Computed values

Compound  Space group  Method  Remark  Energy of formation [eV/atom]
Mg3Ir2ZnSi2  P3m1, No. 156  MS-PBEl  -  -0.5
Cu2CdPbS4  I-42m, No. 121  PET-MAD-S 1.6 (machine-learned potential)  -  -0.4
YTi3B8  P6/mmm  GGA-PBEsol  -  -0.9
Sc3Ni2Zn  P4/mmm, No. 123  r²SCAN  -  -0.5
CsKRbLaI6  R3, No. 146  GGA-PBEsol  -  -1.7
TiTaWPt  P4mm  vdW-DF2  -  -0.4
Ga2TeS4  C2/m, No. 12  r2SCAN+D3(BJ)-ATM+SOC  -  -0.6
NiZnGa  Imma, No. 74  r²SCAN  -  -0.3
CsZnInF6  P312, No. 149  HSE  doubtful: it includes the strain energy of another functional's geometry  -2.7
Fe8Al  I4/mmm  r²SCAN  -  -0.1
KNaZn2As2  P-3m1, No. 164  PET-OMAD-S+D3(BJ) (machine-learned potential)  -  -0.4
Ba2Fe2Rh2As3P  C2, No. 5  GGA-PBEsol  -  -0.8
FeNi3S4  P-43m, No. 215  BEEF-vdW  -  -0.4
BaAg2Si2  I4/mmm, No. 139  PET-OMAD-S (machine-learned potential)  -  -0.3
InGa3AlP5  R3m, No. 160  rev-vdW-DF2  doubtful: it includes the strain energy of another functional's geometry  -0.4
Sn3TeS3Se2  P3m1  optB88-vdW  -  -0.3
L12 MnPd3  Pm-3m, No. 221  HSE  -  -0.5
Rb2LiTeH  P4/mmm  r²SCAN  -  -0.7
Hf4SnC2As  P-6m2, No. 187  r²SCAN  -  -1.0
SnHfO3  P21/m, No. 11  MS2  doubtful: it includes the strain energy of another functional's geometry  -2.8
LaSF  R-3m  AM05  doubtful: it includes the strain energy of another functional's geometry  -3.0
InGaAsBi  P3m1, No. 156  WC  -  -0.1
InSbS3  C2/m, No. 12  DFT-LDA  doubtful: it includes the strain energy of another functional's geometry  -0.4
K2SnBr4  C2/m  optPBE-vdW  doubtful: it relaxed to a cell whose proportions differ from the given one's by over 8%  -1.6
SnGe2SiSe8  P-4, No. 81  LAK  doubtful: it includes the strain energy of another functional's geometry  -0.3
IrPt7  Fm-3m, No. 225  PET-MAD-S 1.6 (machine-learned potential)  -  0.0
Li2Hg2TeSe  C2/m, No. 12  r2SCAN+SOC  -  -0.7
Cu3AlS4  I-42m, No. 121  MS-B86bl  -  -0.4
YBrCl2  P1  PET-OMat-S+D3(BJ) (machine-learned potential)  -  -2.5
TaAu4  I4/m, No. 87  optB88-vdW  -  0.0
Na2CuAsS4  I-42m, No. 121  HSE  -  -0.6
BaPtZnAl2  I4mm, No. 107  GGA-PBEsol  -  -0.6